formula; space group; case; theory; remark; result
bulk ZnO (P63mc) in which gallium occupies 6.25% of the zinc positions (impurity density 2.6×10²¹ cm⁻³); -; regularly spaced neutral dopants, constrained to the pristine r2SCAN cell, no SO coupling; r2SCAN; the same calculation in HSE06 missed its lab check; calculated energy gap change due to doping, between the band edges of host character -0.187 eV
monoclinic Hf₀.₅Zr₀.₅O₂, space group P21/c, doped with neodymium (12.5% of cation sites) and containing 3.12% compensating oxygen vacancies; -; cell and ions relaxed to zero stress, single Hf₁₄Zr₁₄Nd₄O₆₂ SQS cell; r2SCAN; not checked against measurements; energy relative to the polar orthorhombic Pca2_1 phase -21.6 meV per formula unit
pristine Cu(111); -; ordered monolayer of the carboxylic acid C5H10O2 (R-COOH → RCOO* + ½ H2, R = butyl), surface density 5.21 molecules per nm², 2 in each cell; rev-vdW-DF2; "this kind of calculation missed its lab check; such changes were mostly too negative"; WF shift vs. uncoated substrate -1.06 eV
silicon; -; interstitial Pt atom, 1 × 10²⁰ neutral defects per cubic centimeter; HSE06 (partly with r2SCAN force constants) + T-matrix and Boltzmann transport; "the same calculation in r2SCAN missed its lab check; from a small supercell, whose images affect the defect strongly; rough, as an atom is too loosely held to be harmonic"; "κL reduction at 300 K 68 %; 300 K thermal resistivity rise due to defects 12 m K/kW"
H atom transfer from adsorbed Si₂H₆ to the Si-terminated TaSi₂(10-12) surface, leaving SiH₃SiH₂*; -; -; harmonic transition-state theory on optB88-vdW//rev-vdW-DF2; "the same calculation in rev-vdW-DF2 missed its lab check on barriers; an adsorbate has partly split; it probably has a faster way to split; the saddle is mainly another motion than the bond's breaking; further bonds break past the saddle"; "log10(kf/s⁻¹) at 200 °C 12.1; log10(kf/s⁻¹) at 300 °C 12.4; log10(kf/s⁻¹) at 400 °C 12.6"
SiO₂ (amorphous, Si-CH₃ coverage 4.1 nm⁻²); -; "Ga atom (in a molecule with no bond to the surface; bonded to 3 C) of intact adsorbed GaEt3, surface coverage 0.69 nm⁻²"; PBEsol ΔSCF on r2SCAN+rVV10 geometries; "not checked against measurements; one small patch, and a learned potential made the glass"; core-level Ga 2p3/2 binding-energy shift (relative to Ga bonded to 3 C in gaseous GaEt3) -1.55 eV
TaFeP (tantalum iron phosphide); No. 62; r2SCAN-optimized geometry with lattice parameters b < a < c; PBEsol + Boltzmann transport with a constant mean free path; the same calculation in r2SCAN missed its lab check; "weak-field ordinary Hall coefficient at 295 K with the magnetic field along the a axis -4.46 ×10⁻¹⁰ m³/C; weak-field ordinary Hall coefficient at 295 K with the magnetic field along the b axis 1.89 ×10⁻¹⁰ m³/C; ordinary part of the weak-field Hall coefficient at 295 K for H//c (RH < 0 if electron-like) -8.43 ×10⁻¹⁰ m³/C; directionally averaged low-field Hall coefficient R0 at T = 295 K -3.67 ×10⁻¹⁰ m³/C"
single gas-phase pair of neutral Mo and Hg atoms; -; spin treatment: unrestricted, state: lowest found; scalar-relativistic PBE0; unlike r2SCAN's; "twice the total spin projection (2S_z) at 0.9 Å 2; twice the total spin projection (2S_z) at 1.3 Å 2"
amorphous 2:1:1 indium-gallium-zinc oxide; -; Ga atom (bonded to 4 O at 1.82 to 1.87 Å), defect-free, melt-quenched sample 4; r2SCAN with semicore states; "such values missed their lab check; a learned potential made the glass"; ⁷¹Ga QCC (C_Q) 11.0 MHz
otherwise bare AlN(10-10); -; reaction H* + H* → H2(g) (recombinative desorption) at two bonded surface atoms (Al-H and N-H), in-plane supercell area 1.23 nm²; rev-vdW-DF2//r2SCAN+rVV10; not checked against measurements; "overall reaction energy, products separated 1.56 eV; ΔE(ads. products), pre-desorption reaction energy 1.35 eV; E_des (product) 0.21 eV"
the aqueous cleavage of the Al-F bond of AlF2(H2O)3-F by HF; -; 3 further explicit waters, etchant at 1 mol/L, a path on which the metal first binds the new group; ωB97M-V/SMD//B3LYP-D4; "this method missed its lab check; ωB97M-V's barriers on metals are below measured ones"; "Δ‡G at 25 °C (greatest increase from the reactants or any preceding local minimum) 28.6 kJ/mol; log10 of the pseudo-first-order Eyring rate constant per bond in s⁻¹ at 25 °C and 1 mol/L etchant 7.8"
bare TiN (100) substrate; -; "surface Ti atom (bonded to 5 N, and to O of the adsorbate; 0.1 Å below the adsorbate-free surface's top heavy atom) beside intact adsorbed MeOH, surface coverage 0.86 nm⁻²"; PBEsol ΔSCF on r2SCAN+rVV10 geometries; "its lab check passed, but had no case like this; its calibration, in a metal, may not carry over"; Ti 2p3/2 core-level binding energy relative to EF (calibrated against one experimental peak) 454.88 eV
wurtzite AlN alloyed with Be and Ge at 12.5% and 12.5% of the cation sites, respectively; -; cell and ions relaxed to zero stress, single Al₃₆Be₆Ge₆N₄₈ SQS cell; r2SCAN+rVV10; -; "mass density ρ 3.644 g cm⁻³; effective frequency of polar phonons polarised perpendicular to c 641 cm-1; effective polar phonon frequency parallel to c 597 cm-1"
HfSiO4; I41/amd; vacancy of Si, net spin 1 μB at charge -1 and 2 μB at charge -2, in a metastable form at charge -1; HSE06; "may be a broken-symmetry spin state; one charge is never the lowest (negative U); the spin is unsure"; "offset ΔQ of the potential energy curve minima for charge states -1 and -2 3.98 amu^½ Å; max. atomic displacement, -1/-2 0.20 Å"
clean CoSi₂(111) with the surface stacking sequence Si/Co/Si; -; "surface Co atom (bonded to 7 Si, and to B of the adsorbate; 0.5 Å below the adsorbate-free surface's top heavy atom) beside reacted BCl3 (split into BCl2 (on Co and Si) and Cl (on Co and Si)), surface coverage 0.91 nm⁻²"; r2SCAN ΔSCF on r2SCAN+rVV10 geometries; "its lab check passed, but had no case like this; other products may be lower"; "binding energy offset of the cobalt 2p3/2 photoemission peak from the substrate's own peak 0.31 eV; initial-state term of ΔEB(Co 2p3/2) relative to the substrate line 0.36 eV; final-state contribution to the Co 2p3/2 core-level shift relative to the substrate peak -0.05 eV"
freestanding ZrO₂ membrane with (100) faces and 8 cation layers, derived from the tetragonal P42/nmc polymorph; -; 1 O removed from each face of the 37 Å² slab cell with 2 Cl added for each one, indexed using cell edges of 3.6, 3.6 and 5.2 Å; r2SCAN+rVV10; "not checked against measurements; the k-mesh can miss a band edge"; EA (bulk band edge, mean of both faces) 4.41 eV
yttrium-doped tetragonal ZrO₂ (space group P42/nmc) with Y on 6.25% of its cation sites and compensating vacancies on 1.56% of its O sites; -; film constrained in plane to the (001) net of the polar phase, biaxially strained by +2%, own lowest-energy orientation, alloy modeled by one Zr₃₀Y₂O₆₃ SQS; r2SCAN+rVV10; "not checked against measurements; the tetragonal cell is distorted, and is tetragonal only on average"; "shortest lattice parameter of the pseudocubic cell 5.097 Å; middle pseudocubic lattice parameter 5.178 Å; pseudocubic long-axis length 5.386 Å"
VAl₁₀ intermetallic; No. 227; -; rev-vdW-DF2; -; "phonon cutoff frequency ν_max, excluding LO–TO splitting 411 cm-1; zero-point energy 0.042 eV atom⁻¹; phonon entropy at 298 K per mole of formula units 286.5 J/(mol K)"
F⁻ attack on a SiH(GeH₃)(OH)-GeH₃ cluster representing SiGe with Si–Ge bond rupture in aqueous medium; -; with 3 extra explicit water molecules and 1 M etchant, via an associative route; ωB97M-V/C-PCM//B3LYP-D4; this method missed its lab check; ΔG of the product complex vs. separated reactants (25 °C) -52.0 kJ/mol
La5Cu4P4O4Cl2; I4/mmm; r2SCAN structure; r2SCAN + SOC; -; "resistivity–mean free path product for transport along a, constant-λ approximation 35.6 ×10⁻¹⁶ Ω m²; product of bulk resistivity and electron mean free path for current along c, with constant mean free path 15400 ×10⁻¹⁶ Ω m²; ρλ (constant λ, from direction-averaged σ) 53.3 ×10⁻¹⁶ Ω m²"
gaseous NI3⁺; -; doublet, cation of: nitrogen triiodide; ωB97X-D3(BJ); -; E_ZPE 0.126 eV
amorphous 5:1:6 indium-gallium-zinc oxide; -; "In atom (bonded to 6 O; 3.80 Å from the defect) at an O vacancy holding one H (charge -1; as H on metal; the missing O was bonded to 1 In, 1 Ga and 1 Zn; nearest metals Ga at 1.8 Å, Zn at 2.1 Å, In at 2.7 Å, In at 3.0 Å and Zn at 3.0 Å)"; r2SCAN; "such values missed their lab check, which had only other elements; a learned potential made the glass; it may ionize in a larger cell; metals trap two of the electrons, and in HSE06 such forms are almost never as stable as charge +1; includes a lasting rearrangement of the glass"; "¹¹⁵In NQCC (C_Q) -123 MHz; ηQ 0.04"
bare Mo(110) surface; -; reaction Hf(MeCp)2Me(OMe) → Hf(MeCp)2(OMe)* + Me* (Hf(MeCp)2Me(OMe) = methoxo(methyl)bis(methylcyclopentadienyl)hafnium), in-plane cell area 1.12 nm²; rev-vdW-DF2//r2SCAN+rVV10; not checked against measurements; annealed-surface reaction energy, separated reactants to adsorbed products -3.03 eV
the aqueous cleavage of the Nb-O bond of NbO(OH)2-ONbO(OH)2 (a cluster model of Nb2O5) by HCl; -; 3 further explicit waters, etchant at 1 mol/L, its parts already together, a path on which the metal first binds the new group; ωB97M-V/SMD//B3LYP-D4; "this method missed its lab check; includes the metal's uptake of water; the metal may hold too few waters; forms with a further bridge, which can be much lower, were left out"; ΔG of the product complex vs. separated reactants (25 °C) -14.6 kJ/mol